[RPBE] vacancy-mediated diffusion of substitutional Nb paired with a vacancy on the Ni sublattice along the Σ3 (111)[1-10] symmetric tilt boundary of CsCl-type NiAl (remark: not checked against measurements; the defect's lowest form includes an antisite, and might come apart; a lower path may exist): barrier height for diffusive migration along [1-10] = 2.42 eV, barrier height for diffusive migration along [11-2] = 2.42 eV, excess migration barrier over bulk for the easiest direction = 0.06 eV, migration barrier in the easiest direction minus the bulk's, plus the segregation energy = -1.05 eV
[r2SCAN+rVV10] amorphous InGaZnO4 slab bearing 6.9 OH per square nanometer of surface, band of the bend of OH bonded to Al and In (the lower in wavenumber of 2 such; one mode per cell) at the reacting site after the step O-AlCl2* + H2O → O-AlCl(OH)* + HCl (earlier: AlCl3 monomer binds at O-H and loses Cl as HCl), simulation cell of 1.2 nm² (remark: such values missed their lab check in r2SCAN+rVV10; one small patch, and a learned potential made the glass; noisy force constants; the product may have lower forms): harmonic normal-mode frequency = 767 1/cm
[optB88-vdW//rev-vdW-DF2] CH3C(=NCH3)NHCH3 adsorbed on CoSi2(110) with mixed Co/Si termination, HMe-amd: N,N'-dimethylacetamidine (remark: the same calculation in rev-vdW-DF2 missed its lab check on binding energies): ΔG_ads (harmonic approximation, 200 °C, 10 Pa) = -0.45 eV, ΔG_ads (harmonic approximation, 300 °C, 10 Pa) = -0.14 eV, ΔG_ads (harmonic approximation, 400 °C, 10 Pa) = 0.17 eV
[TASK] O vacancy near the amorphous SiO2/amorphous InGaZnO4 interface, at a depth of 1.5 Å in amorphous SiO2 from interface 2 (remark: one site in one model; one charge is only metastable; includes a wider rearrangement of the stack; the carrier is trapped on other atoms nearby; an unsure charge correction; the same calculation in HSE06 missed its lab check): ε(+2/0) − E_VBM, a-InGaZnO4 = 3.13 eV
[HSE06 at r2SCAN's lattice] 4H-SiC [P63mc], Cl on C's site next to P on Si's site, 4H polytype, charge +2, Cs symmetry: average P–C bond length over 3 bonds to the defect P = 1.805 Å
[DFT (PBEsol)] ZB ZnO containing yttrium dopants on 4.17% of cation sites and compensating cation vacancies at a site fraction of 2.08%, zero external stress, random alloy modelled by one Zn45Y2O48 SQS (remark: not checked against measurements): total energy relative to the wurtzite structure = 18.6 meV per formula unit
[transition-state theory with Eckart tunneling on ωB97M-V//ωB97X-D3(BJ)] homogeneous gas-phase protolytic reaction between Mo(CH3O)Cl3 and CH3OH producing Mo(CH3O)2Cl2 and HCl (remark: this method missed its lab check on rates; overstated, as the saddle lies below the reactants): high-pressure-limit log₁₀(reaction efficiency per collision) at 100 °C = -3.8, high-pressure-limit log₁₀(reaction efficiency per collision) at 200 °C = -4.2, high-pressure-limit log₁₀(reaction efficiency per collision) at 300 °C = -4.4, high-pressure-limit log₁₀(reaction efficiency per collision) at 400 °C = -4.5
[harmonic transition-state theory on RPBE//rev-vdW-DF2] dissociation of adsorbed MoO2I2 into adsorbed MoOI2 and O on CO-precovered Mo(110) (10.7 CO per nm²), A = 1.12 nm² (remark: the layer rearranges into a higher form than its reference, and a lower one may exist; the saddle has no imaginary mode on a rigid slab; may be too fast, as any rise to the separated fragments isn't counted; the reactant is unbound in this method, so this means little): log10 k_fwd (s⁻¹) at 200 °C = 4.9, log10 k_fwd (s⁻¹) at 300 °C = 6.2, log10 k_fwd (s⁻¹) at 400 °C = 7.1
[r2SCAN+rVV10 with HSE06 band edges] GaAlSb2 [P-4m2], Ge on Al's site, an ordered alloy, in the growth that favours it most, with chemical potentials relative to the elements of 0 eV for Ge and -0.48 eV for Al (remark: not checked against measurements): E_f(q = +1, E_F = E_VBM) = -0.06 eV, E_f(q = -1, E_F = E_VBM) = 2.41 eV, defect formation energy with E_F halfway between the VBM and CBM = 0.48 eV
[r2SCAN meta-GGA] amorphous Ga-Zn oxide (Ga:Zn = 2:1), Zn atom (bonded to 4 O; 3.25 Å from the defect) at an O vacancy (charge 0; the missing O was bonded to 3 Ga; nearest metals Ga at 1.4 Å, Ga at 1.9 Å, Ga at 2.7 Å, Zn at 3.2 Å and Ga at 3.5 Å) (remark: not checked against measurements; a learned potential made the glass; with the core hole its sign may differ): initial-state zinc 1s core-electron binding energy minus its mean value in the film without defects = -0.34 eV, initial-state ΔBE(Zn 1s) vs. the same atom without the defect = -0.10 eV
[r2SCAN+rVV10] hexafluoroacetylacetone (enol) adsorbed on fluorinated bixbyite Y2O3(111), with 3.1 bridging F per nm², molecular adsorbate, areal density 0.52 nm⁻² (remark: at best metastable, as a reacted form is lower in r2SCAN+rVV10): net Bader charge of the adsorbate = -0.37 e, ΔE_vac on adsorption = 0.42 eV
[r2SCAN meta-GGA] As-doped wurtzite GaN (4.17% anion substitution), Ga48N46As2 supercell, zero stress (remark: not checked against measurements): stiffened longitudinal acoustic velocity along c = 7.94 km/s